am-InGaZnO<sub>4</sub>, In atom (neighbours O at 2.09, 2.10, 2.14 and 2.45 Å; H at 1.79 Å; nearest metal Ga at 3.14 Å; 1.79 Å from the defect) at interstitial H (charge -1; as H on metal; nearest metals In at 1.8 Å, Zn at 2.0 Å, Ga at 2.9 Å, Ga at 3.0 Å and Ga at 3.2 Å) / LAK on r²SCAN geometries (remark: such values missed their lab check, which had only other elements; a learned potential made the glass; usually not the lowest form at this charge; includes a lasting rearrangement of the glass) / quadrupole coupling C_Q of ¹¹⁵In: -284 MHz / field-gradient asymmetry η: 0.47